DFT results

## Al3GaO4 in C2
DFT (r2SCAN) results
ΔE$_f$: -2.41 eV/atom

## ZrPS in C2/m
DFT (r2SCAN) results
density of states within about 0.4 eV of the Fermi energy: 0.164 states/eV per atom

## Fe$_3$CoPtNi$_3$ in Fmmm, neutral Fe monovacancy (V$_{\mathrm{Fe}}$) (next to 2 Co, 2 Fe, 6 Ni and 2 Pt), periodic cell with 32 atoms
DFT (r2SCAN) results
density of states within about 0.4 eV of the Fermi energy: 0.628 states/eV per atom
near-E$_F$ spin polarization: -58.56 %
net spin magnetisation per cell: 51.15 Bohr magnetons
highest spin magnetic moment among all atomic sites: 3.205 Bohr magnetons

## La$_6$RuNi$_4$Al$_3$Sn in P$\bar{6}$m2, neutral Ru antisite on the Ni site (Ru$_{\mathrm{Ni}}$) (12-fold site), 30-atom supercell, elemental reference states
vdW-DF-cx results
remark: doubtful: it includes the strain energy of another functional's geometry
formation energy E$_f$: 0.36 eV

## RbSc$_5$Te$_2$Se$_6$ in Cm
DFT (PBEsol) results
hole conductivity effective mass (directional harmonic mean): 0.259 m0
excess enthalpy over a mechanical mixture of C2/m RbSc$_5$Te$_8$ and C2/m RbSc$_5$Se$_8$: 12.34 meV atom⁻¹

## LaRh$_2$Si$_2$ in I4/mmm
PET-MAD-S 1.6 (machine-learned potential) results
ΔE$_f$: -1.16 eV/atom

## Ni2AuIn in P6mm, (10-10) surface, 14.6 Å film
DFT (r2SCAN) results
mean nearest-neighbor separation: 2.520 Å
slab thickness between the outermost nuclei: 13.14 Å
shortest nearest-neighbor distance: 2.392 Å

## vanadium dioxide (VO$_2$) in Cmcm, (1 1 0)-oriented surface, 14.0 Å thick layer
PET-OMat-S (machine-learned potential) results
specific surface energy: 1.26 J/m2

## KNa2P in Pmmn, neutral P interstitial, 32-atom cell
PBEsol0 results
computed max. energy gap near E$_F$: 1.303 eV
computed occupied-unoccupied gap: 1.303 eV
net spin magnetisation per cell: 1 Bohr magnetons
highest spin magnetic moment among all atomic sites: 0.209 Bohr magnetons

## CaCu$_2$O$_4$ in Pmna
HSE12s results
computed max. energy gap near E$_F$: 2.924 eV
computed occupied-unoccupied gap: 2.924 eV

## hexagonal boron nitride, isolated sheet, 2-layer
rev-vdW-DF2 results
cleavage energy: 0.38 J/m2

## PuI3 in Cmcm, sheet, 2 layers
r2SCAN+D3(BJ) results
IP: 5.56 eV

## (11$\bar{2}$0) TiVInC surface in P6$_3$mc, 7.6 Å thick layer
BEEF-vdW results
remark: doubtful: it includes the strain energy of another functional's geometry
specific surface energy: 2.13 J/m2

## Cu$_3$VSe$_3$S in R3m
AM05 results
cell volume per atom: 20.7 Å³ per atom

## HfZrMoRh in F$\bar{4}$3m, neutral Rh antisite on the Zr site (Rh$_{\mathrm{Zr}}$), 32-atom supercell, elemental reference states
r2SCAN+SOC results
formation energy E$_f$: 0.84 eV

## Hf$_2$Ti$_3$VN$_6$ in Pm, B dopant on a N site (B$_{\mathrm{N}}$) (next to 2 Hf, 2 Ti and 2 V), on 1 of 12 sublattice sites
HSEsol results
net spin magnetisation per cell: 3.544 Bohr magnetons
highest spin magnetic moment among all atomic sites: 1.443 Bohr magnetons